Computed values

r2SCAN meta-GGA predicts that Al incorporated on the Fe sublattice (Al$_{Fe}$) in cubic Nb$_{6}$FeSn [Pm-3] (1 of 4 replaced) has an average DOS within approximately ±0.4 eV of the Fermi level of 0.965 states/eV per atom, a spin polarization ratio near the Fermi energy of 15.70 % and a largest local magnetic moment (spin contribution) of 2.737 Bohr magnetons.

DFT (PBEsol) predicts that hexagonal Ca$_{2}$Mg$_{3}$Zn (10-10) [P6$_{3}$/mmc] (d$_{slab}$ = 5.3 Å) has a surface formation energy of 0.74 J/m^2.

WC predicts that a (001) slab of Co$_{2}$Pt (thickness of about 11 Å, with substitution of the outermost Co by Rh) has a calculated electronic band gap of 0.00 eV.

r2SCAN+SOC gives Hf3Ru4Al [R-3m] an average DOS within approximately ±0.4 eV of the Fermi level of 0.402 states/eV per atom.

DFT-LDA gives monoclinic InSbS$_{3}$ [C2/m] a harmonic mean of the directional hole effective masses of 0.795 mₑ.

optB88-vdW predicts that orthorhombic Sr$_{2}$InAs$_{2}$ (100) [Cmc2$_{1}$] (d$_{slab}$ = 8.6 Å) has an IP of 3.49 eV.

HSE06 hybrid DFT predicts that Sr incorporated on the Ba sublattice (Sr$_{Ba}$) (site 1 of 3) in orthorhombic Ba$_{5}$In$_{4}$S$_{7}$Te$_{4}$ [Imm2] (10% Sr substitution) has a length of lattice vector a of 4.381 Å, a lattice parameter b of 39.44 Å, a lattice parameter c of 7.396 Å, a doped-site bond distance d$_{avg}$, averaged over the 6 nearest neighbours of 3.157 Å and a change in average atomic volume of -0.890 %.

r2SCAN meta-GGA gives monoclinic K$_{2}$MgGeS$_{4}$ (100) [C2] (d$_{slab}$ = 7.1 Å) a surface formation energy of 0.18 J/m^2.